Within HSE06, NiGa₃ (space group P4₂/mnm, no. 136) (remark: doubtful: it includes the strain energy of another functional's geometry) is found to have a formation energy from the elements of -0.23 eV/atom.
Within HSE06, BaCu₂Al₃ (space group Cmcm, no. 63) is found to have a near-Fermi-level density of states (DOS, window half-width ≈ 0.4 eV) of 0.221 states/eV per atom.
Fe₃Co₇ (space group P6̄m2, no. 187) was studied in r2SCAN-L, where its near-Fermi-level density of states (DOS, window half-width ≈ 0.4 eV) equals 1.040 states/eV per atom, its near-EF spin polarization equals -68.29 % and its largest single-site spin moment (m_max) equals 2.548 μ_B.
The (001) surface of Mg2SiO4 (space group Fddd) (13.5 Å film) was studied in r²SCAN, where its ionization energy equals 7.13 eV.
Mg₅Ag₄Cu (space group P4/mmm, no. 123) was studied in r²SCAN, where its cell parameter a equals 3.276 Å and its lattice constant c equals 16.28 Å.
Ta₂MoCo₉ (space group P3̄m1, no. 164) was studied in OFR2 (remark: doubtful: it includes the strain energy of another functional's geometry), where its formation energy from the elements equals -0.16 eV/atom.
Within r²SCAN, YScAlN3 (space group Cm) is found to have a formation energy from the elements of -1.65 eV/atom.
Zn substituting for Ag in Au3Ag2Bi3 (space group P63/mcm) (1 in 8) was studied in HSE06, where its near-Fermi-level density of states (DOS, window half-width ≈ 0.4 eV) equals 0.323 states/eV per atom.